First-principles data

r2SCAN meta-GGA run on Zr2CS MAX phase, Zr-site Hf (HfZr), 25% Hf finished: density of states within about 0.4 eV of the Fermi level = 0.225 states/eV per atom
DFT (PBEsol) run on Si3GeSn2 in P3m1, #156, neutral vacant Ge site (VGe), 24-atom cell (remark: doubtful) finished: density of states within about 0.4 eV of the Fermi level = 0.294 states/eV per atom
r2SCAN meta-GGA run on PtMnSb in F-43m, #216, neutral vacant Mn site (VMn), 24-atom cell finished: density of states within about 0.4 eV of the Fermi level = 0.401 states/eV per atom, spin polarisation near the Fermi level = 18.97 %, net spin moment of the cell = 27.83 μB, largest spin moment on one atom = 4.100 μB
DFT (PBEsol) run on Ni2KSe2 in I4/mmm, #139 finished: density of states within about 0.4 eV of the Fermi level = 1.039 states/eV per atom